1. rhombohedral Ba₂BiSbO₆(101̄4) grown on cubic BeSe(110): r2SCAN+rVV10 with HSE06 band edges valence offset (film less substrate) -0.54 eV, conduction offset (film less substrate) -1.18 eV
2. Zn0.9375Cd0.0625S0.1875Se0.8125/Zn0.4375Cd0.1875Mg0.375S0.625Se0.375 on GaAs(001): HSE06+SOC electron barrier from the first layer into the second 0.024 eV, hole barrier from the first layer into the second 0.572 eV, theoretical first layer's gap 2.344 eV, theoretical second layer's gap 2.940 eV
3. InGaP (75% In)/GaAs, coherently strained to (110)-oriented GaAs: HSE06+SOC electron barrier from the first layer into the second 0.003 eV, hole barrier from the first layer into the second -0.319 eV, theoretical first layer's gap 1.621 eV, theoretical second layer's gap 1.304 eV
4. TiAl(101) on ZnO(10−10) (wurtzite structure): r2SCAN+rVV10 (remark: this method failed its lab check) work of separation 2.61 J/m², work of adhesion (at most twice the metal's surface energy) 2.61 J/m², contact angle 74 degrees
5. AlN(0001) with a MoIr₃ overlayer: r2SCAN with HSE06 band edges (remark: this method failed its lab check) electron barrier 3.24 eV, hole barrier 2.36 eV
6. cubic TiRu(100) on top of cubic Ti₃InN(100): r2SCAN+rVV10 work of separation 6.13 J/m², shortest distance across 2.07 Å, contact potential 0.34 eV
7. crystalline W₃NbC₄ in contact with amorphous Al₂O₃, with 7 interfacial O atoms per nm²: r2SCAN with HSE06 band edges (remark: a learned potential made the glass; doubtful) hole barrier 3.519 eV
8. rhombohedral PtTe(0001) on top of cubic BAs(111)B: r2SCAN+rVV10 shortest distance across 2.12 Å, interface dipole -0.10 eV
9. Cmcm ZrSi2(021) on Fm-3m Al(111): r2SCAN+rVV10 work of separation 2.07 J/m², shortest distance across 2.41 Å, contact potential 0.77 eV
10. film of Ta(110) on Al₂O₃(011̄2) (corundum structure): r2SCAN+rVV10 (remark: this method failed a lab check: a work of adhesion's change between two substrates) work of separation 2.04 J/m², work of adhesion (at most twice the metal's surface energy) 2.04 J/m², contact angle 107 degrees
11. Pmc21 InGaN2(100) [wurtzite (11-20)] on Fdd2 Sr3P4(110): r2SCAN+rVV10 with HSE06 band edges valence offset (film less substrate) -0.65 eV, conduction offset (film less substrate) -0.56 eV
12. AlN(0001) with a LaRh₃ overlayer: r2SCAN with HSE06 band edges (remark: this method failed its lab check) electron barrier 2.55 eV, hole barrier 3.06 eV
13. hexagonal Ru(0001) on top of cubic RuSi(110): r2SCAN+rVV10 shortest distance across 2.30 Å, interface dipole -0.08 eV
14. Fm-3m YB12(110) on Fd-3m Gd2Sn2O7(110): r2SCAN+rVV10 (remark: this method failed a lab check: work of separation) work of separation 1.88 J/m²
15. Cm AlGa3N4(010) [wurtzite (11-20)] on P-6m2 GaSe(0001): r2SCAN+rVV10 with HSE06 band edges valence offset (film less substrate) -0.86 eV, conduction offset (film less substrate) 1.09 eV
16. GaAs(110) with a ScPd overlayer: r2SCAN interface energy -0.01 J/m²
17. CdSe(0001) with an OsO₂ overlayer: r2SCAN interface energy 0.14 J/m²
18. crystalline TaTl in contact with amorphous HfO₂, with 2 interfacial O atoms per nm²: r2SCAN (remark: a learned potential made the glass) work function of the parted electrode 4.426 eV, unrelaxed work of separation 2.126 J/m²
19. InAsP (56.25% P)/In₀.₆₂₅Ga₀.₃₇₅As₀.₁₈₇₅P₀.₈₁₂₅, coherently strained to (001)-oriented InP: HSE06+SOC electron barrier from the first layer into the second 0.220 eV, hole barrier from the first layer into the second 0.075 eV, theoretical first layer's gap 0.896 eV, theoretical second layer's gap 1.192 eV
20. P4/nmm Ta2Se(001) on F-43m CuBr(110): r2SCAN+rVV10 (remark: this method failed a lab check: work of separation) work of separation 0.17 J/m²
21. GaSb(001) with a TaN overlayer: r2SCAN with HSE06 band edges (remark: this method failed a lab check: a barrier's change between two contacts on one III–V crystal; this method failed a lab check: a barrier's change between two nitrides or other such compounds on Si or Ge) electron barrier 0.55 eV, hole barrier -0.01 eV
22. monoclinic V₂O₅(001) on top of hexagonal MoS₂(0001): r2SCAN+rVV10 work of separation 0.21 J/m², shortest distance across 2.83 Å, interface dipole 1.72 eV
23. cubic Ni(110) on top of hexagonal MoTe₂(0001): r2SCAN+rVV10 (remark: this method failed a lab check: work of separation) work of separation 1.39 J/m²
24. tetragonal InGaAs₂(100) [zincblende (110)] on top of tetragonal ZnSnP₂(110): r2SCAN+rVV10 work of separation 1.71 J/m², shortest distance across 2.35 Å, interface dipole -0.02 eV